Computed values

According to PET-MAD-S 1.6 (machine-learned potential), CdP2 (space group I4122) has an energy of formation of -0.17 eV/atom.
According to HSE06+D3(BJ), rhombohedral Al2NP (space group R3m, No. 160) ((0001) in-plane biaxial strain of -3.6%) has a volume of 13.7 Å³/atom.
At the r²SCANh level, trigonal Zn3Hg2MgO6 (space group P3m1, No. 156) shows a calculated band gap of 0.58 eV.
According to r²SCAN+SOC, HfZr4TaN6 (space group P3m1) has a density of states within about 0.4 eV of the Fermi level of 0.279 states/eV per atom.
At the GGA-PBEsol level, orthorhombic W3S8O (space group Cmmm, No. 65) shows a transverse speed of sound in a polycrystal of 3.183 km/s and an elastic Debye temperature of 355.9 K.
According to r²SCAN+rVV10, V3Mn6AlGa2 (space group Immm) (remark: doubtful) has a density of states within about 0.4 eV of the Fermi level of 0.461 states/eV per atom, a spin polarisation near the Fermi level of 7.22 % and a largest spin moment on one atom of 3.418 μB.
According to HSE, HfTi2S3 (space group P-62c) has a volume of 15.4 Å³/atom.
At the BLYP level, V3Ni2 (space group I4/mmm) (+1% uniaxial strain along [001]) shows a calculated band gap of 0.00 eV.
At the GGA-PBEsol level, hexagonal AlPtTi (space group P63/mmc, No. 194) shows a lowest optical phonon at the zone centre (negative if imaginary) of 79.21 cm⁻¹.
According to optB88-vdW, rhombohedral AlGaAsSb (space group R3m, No. 160) ((0001) in-plane biaxial strain of -2%) has an energy relative to the unstrained cell of 8.065 meV/atom and a mean in-plane stress, positive in tension of -2.453 GPa.
At the optB88-vdW level, Cr3Si-type Nb3Si shows a density of states within about 0.4 eV of the Fermi level of 1.125 states/eV per atom.
According to PET-OMat-S (machine-learned potential), In2Ga2P3Sb (space group Cmm2) has a shear modulus (Hill average) of 31.80 GPa, a Young's modulus (Hill average) of 80.48 GPa, a Poisson's ratio (Hill average) of 0.265, a Vickers hardness (empirical estimate) of 4.802 GPa, a longitudinal speed of sound in a polycrystal of 4.604 km/s and a transverse speed of sound in a polycrystal of 2.602 km/s.
According to r²SCAN, orthorhombic AuPtAg10 (space group Fmmm, No. 69) ((100) in-plane biaxial strain of -1.5%) has a lattice constant a of 5.831 Å, a lattice constant b of 8.159 Å, a lattice constant c of 17.01 Å, a density of 12.07 g/cm³, a mean distance to the nearest neighbour of 2.826 Å and a shortest distance from Au to its first shell of neighbours of 2.849 Å.
At the GGA-PBEsol level, tetragonal NaRb2AsBr2Cl4 (space group I4/mmm, No. 139) (remark: without LO-TO splitting) shows a top optical phonon of 269 cm-1.
According to PET-OMat-S+D3(BJ) (machine-learned potential), tetragonal CdKP (space group P4/nmm, No. 129) has a lowest optical phonon at the zone centre (negative if imaginary) of 91.12 cm⁻¹, a mean lattice thermal conductivity at 300 K of 2.671 W/(m K), a lattice thermal conductivity across the c axis at 300 K of 3.191 W/(m K), a lattice thermal conductivity along the c axis at 300 K of 1.630 W/(m K) and a mean lattice thermal conductivity at 300 K with a single isotope of each element of 2.698 W/(m K).
At the r²SCAN level, BaCaC2O6 (space group P21/m) shows a calculated band gap of 5.40 eV.
At the GGA-PBEsol level, orthorhombic V2NbSi6 (space group C222, No. 21) shows a lowest optical phonon at the zone centre (negative if imaginary) of 150.1 cm⁻¹, an electron-phonon coupling constant λ of 0.345 and an electrons' mean free path at 300 K of 5.159 nm.
According to HSE03, tetragonal Ni2TaMg (space group P4/mmm, No. 123) has a calculated band gap of 0.00 eV.
According to GGA-PBEsol, SrGeSb2O8 (space group C2/m) has an elastic Debye temperature of 333.3 K.
According to DFT-LDA, rhombohedral Sc2MgSe4 (space group R-3m, No. 166) has a lowest optical phonon at the zone centre (negative if imaginary) of 14.44 cm⁻¹.
At the GGA-PBEsol level, rhombohedral SnCu4Sb (space group R-3m, No. 166) (remark: doubtful: the cells may differ in a second way, such as a distortion that only some of them made, so their differences needn't come from the stated change) shows a density of states within about 0.2 eV of the Fermi level of 0.354 states/eV per atom, a Drude plasma energy (mean over directions) of 6.765 eV and a resistivity times mean free path, ρλ (mean over directions) of 10.06 10⁻¹⁶ Ω m².
At the DFT-LDA level, tetragonal KHS (space group I4mm, No. 107) shows a volume of 22.3 Å³/atom.
According to HSE06+D3(BJ), Bi2Te3-type In2Te3 (+1.2% [0001] uniaxial strain) has a lowest optical phonon at the zone centre (negative if imaginary) of -36.48 cm⁻¹.
At the LDA+U level, Mg4S3Te (space group R3m) shows a mean electron mass of 0.23 m_e.
According to HSE, CoTeI (space group Pmmn) (at 1 GPa) has a density of states within about 0.2 eV of the Fermi level of 0.203 states/eV per atom.
At the BEEF-vdW level, rhombohedral ReB2 (space group R-3m, No. 166) ((10-10) in-plane biaxial strain of +0.8%) shows a calculated band gap of 0.00 eV.
According to r²SCAN+SOC, tetragonal InCu2 (space group P4/nmm, No. 129) has an energy of formation of 0.04 eV/atom. When InCu2 (η, P63/mmc) is measured, the formation enthalpy is -24 kJ/mol.
At the SevenNet-0 (machine-learned potential) level, BaRh2GaAs (space group I4mm) (+1% biaxial strain in the (100) plane, other dimensions held) shows a lowest optical phonon at the zone centre (negative if imaginary) of 51.05 cm⁻¹.
At the HSE level, hexagonal Mg3N2 (space group P63/mmc, No. 194) shows a volume of 12.5 Å³/atom.
According to HSE06+D3(BJ), monoclinic LiSeO3F (space group C2/m, No. 12) (in the LiSO3F lattice) has a calculated smallest direct gap of 6.125 eV.
At the r²SCAN level, monoclinic ZrLaBa2O6 (space group C2/m, No. 12) (-0.8% [010] uniaxial strain) shows a volume of 16.8 Å³/atom.
According to PET-MAD-S 1.6 (machine-learned potential), tetragonal CdMgRb2As2 (space group P-4m2, No. 115) has an energy of formation of -0.70 eV/atom.